Crystal  Space group  Theory  Electron occupation of the 4p subshell per gallium atom  Barycentre of the filled part of the Ga 4p band referenced to the Fermi energy [eV]
TaRu6Ga5  Cmmm  DFT-r2SCAN  2.1  -3.85